DFT results

* LaBiAl2O6 (Imm2), -1.5% uniaxial strain along [100]: DFT (LDA) strain energy 2.566 meV/atom, tension-positive uniaxial stress -5.247 GPa
* Mo3S3Se2Te (P3m1), +1.6% uniaxial strain along [1-100], other dimensions held: DFT (LDA) strain energy 2.921 meV/atom, tension-positive uniaxial stress 3.029 GPa
* wolframite-type scandium niobate, -2% axial strain in the [001] direction: MACE-MPA-0+D3(BJ) (machine-learned potential) strain energy 3.010 meV/atom, tension-positive uniaxial stress -4.050 GPa
* K2HgSnSe4 (I-42m), -1.5% (001) biaxial strain: PBEsol+D3(BJ) strain energy 2.536 meV/atom, direction-averaged in-plane stress σ_ip (positive for tension) -0.976 GPa
* RbPbTlBr6 (P312), -0.75% (11-20) biaxial strain: r2SCAN+rVV10 strain energy 0.127 meV/atom, direction-averaged in-plane stress σ_ip (positive for tension) -0.071 GPa
* Mg4Zn3O7 (I4/mmm), -4.5% (001) biaxial strain: DFT (r2SCAN) strain energy 46.13 meV/atom, direction-averaged in-plane stress σ_ip (positive for tension) -18.98 GPa
* Ga3AlAs3Sb (R3m), +3.6% shear strain between [0001] and [1-100]: GAM (remark: doubtful: the pseudopotential, basis or grid may have caused an error) strain energy 3.842 meV/atom
* CaPb2SnTe4 (P2/m), +1.2% axial strain in the [001] direction: optPBE-vdW strain energy 0.657 meV/atom, tension-positive uniaxial stress 0.513 GPa
* B2 CoGa (Pm-3m), +1% uniaxial strain along [001]: DFT (PBEsol) strain energy 0.312 meV/atom, tension-positive uniaxial stress 0.731 GPa
* Cu2HgZrSe2Te2 (Fmm2), +1% (100) biaxial strain: DFT (r2SCAN) strain energy 1.368 meV/atom, direction-averaged in-plane stress σ_ip (positive for tension) 0.803 GPa
* zinc blende boron arsenide, +1.5% axial strain in the [001] direction: DFT (r2SCAN) strain energy 2.536 meV/atom, tension-positive uniaxial stress 3.974 GPa
* lithium niobite (P63/mmc), (10-10) in-plane biaxial strain of +2%, no out-of-plane cell relaxation: SOGGA strain energy 8.094 meV/atom, direction-averaged in-plane stress σ_ip (positive for tension) 7.246 GPa
* AlBN2 (R3m), +1.6% axial strain in the [0001] direction: DFT (r2SCAN) strain energy 4.177 meV/atom, tension-positive uniaxial stress 10.50 GPa
* Os3As2 (P-3m1), applied [0001]–[11-20] shear of +4.5%: PET-OMat-S (machine-learned potential) strain energy 6.804 meV/atom, shear stress σ_s 3.075 GPa
* BaCu2GeSe4 (I222), +1.5% (001) biaxial strain: DFT (PBEsol) strain energy 2.496 meV/atom, direction-averaged in-plane stress σ_ip (positive for tension) 1.065 GPa
* silver(I) nitrate (R-3c), applied [0001]–[11-20] shear of +1.5%: DFT (PBEsol) strain energy 0.094 meV/atom, shear stress σ_s 0.157 GPa